Calculated properties

| compound | space group | case | observed | theory | remark | result |
|---|---|---|---|---|---|---|
| FeVO3 (iron vanadium oxide) | Pna2_1, No. 33 | - | FeVO3 (phase not stated): saturation moment per atom 0.03 μB (4.2 K, at 11 kG, weak net moment, vibrating coil magnetometer) | r²SCAN+U | - | magnetization M 0.00 μ_B/atom |
| Ca6Pt5RhF24 | P-1 | (10-1) surface | - | r2SCAN | - | workfunction 4.92 eV |
| Y3Cu5 intermetallic | Cmcm, No. 63 | - | - | r2SCAN | - | formation energy per atom -0.24 eV per atom |
| CoFe2In3AlO10 | P2/m | - | - | r²SCAN+U | - | density 5.92 g cm⁻³; energy relative to competing phases 26 meV atom⁻¹ |
| Mn3GaB (manganese gallium boride) | Pm-3m, No. 221 | - | - | r2SCAN | - | magnetization M 1.93 μ_B/atom |
| Cs7KTl4Mn4Br12Cl12 | Cm, No. 8 | - | - | r²SCAN+rVV10 | - | V/N 31.9 A^3/atom |
| monoclinic tantalum ditelluride | C2/m, No. 12 | no spin | TaTe2 (C2/m): density 9.4 g/cm³ | r²SCAN+rVV10 | - | density 9.04 g cm⁻³; E_coh per atom 4.88 eV per atom; N(EF) 0.342 per eV per atom |
| NaBaTaReO6 | F-43m | - | - | HSE06 | - | magnetization M 0.00 μ_B/atom |
| Li2AgSiO4 | P42/m | - | - | r2SCAN | - | G 34 GPa; Young modulus 90 GPa |
| CuAuSe (copper gold selenide) | Pnma, No. 62 | - | - | r2SCAN | - | magnetization M 0.00 μ_B/atom |
| VMn intermetallic | Pm-3m, No. 221 | - | - | PBEsol+DMFT at 600 K with a fixed double counting, paramagnetic | - | calculated paramagnetic-phase band gap from dynamical mean-field theory 0.0 eV; DMFT mass enhancement 1.33; DMFT-calculated electronic heat capacity coefficient per f.u. 2.6 mJ/(mol K²); maximum root-mean-square z component of the instantaneous local moment in DMFT 1.98 μB; DMFT long-time local moment along one axis in the paramagnetic state, maximum over sites 0.19 μB |
| CuWO3(NO3) | P-62m, No. 189 | - | - | r²SCAN+rVV10 | - | formation energy per atom -0.97 eV per atom |
| Mn2IrPt | Cmmm | (021) surface | - | r2SCAN | - | workfunction 4.85 eV |
| CdTe (cadmium telluride) | Pa-3, No. 205 | - | - | r²SCAN+rVV10 | - | magnetization M 0.00 μ_B/atom |
| CrNbWO6 | P42nm | - | - | r²SCAN+U | - | density 7.16 g cm⁻³ |
| B2SeS2 | C2/c, No. 15 | - | - | r²SCAN+rVV10 | - | V/N 16.6 A^3/atom |
| BiCo2GaO5 | Pca21 | - | - | r²SCAN+U+rVV10 | - | formation energy per atom -1.46 eV per atom |
| Mg3IrO6 | R3 | - | - | r2SCAN | - | G 82 GPa; Young modulus 210 GPa |
| VPd2Au intermetallic | I4/mmm, No. 139 | double counting: fixed, bands: r2scan, kelvin: 600 | - | r²SCAN+DMFT at 600 K with a fixed double counting, paramagnetic | - | calculated paramagnetic-phase band gap from dynamical mean-field theory 0.0 eV; DMFT long-time local moment along one axis in the paramagnetic state, maximum over sites 1.63 μB |
| YCoCdZn3 intermetallic | R3m, No. 160 | - | - | r2SCAN | the magnetic order is undecided | magnetization M 0.00 μ_B/atom |
| Y2CdS4 | I-4m2 | (114) surface | - | r²SCAN+rVV10 | - | surface energy γ 0.78 J/m^2 |
| Os2TiGe (osmium titanium germanide) | Fm-3m, No. 225 | - | - | r²SCAN+rVV10 | - | formation energy per atom -0.44 eV per atom |
| Hf2GeO2 | P-1, No. 2 | - | - | r2SCAN | - | density 10.05 g cm⁻³; energy relative to competing phases 117 meV atom⁻¹; E_coh per atom 6.90 eV per atom; N(EF) 0.10 per eV per atom |
| PbTiO3 | Pbcm | - | PbTiO3 (P4mm): Young's modulus 81 GPa (298 K) | r2SCAN | - | G 25 GPa; Young modulus 62 GPa |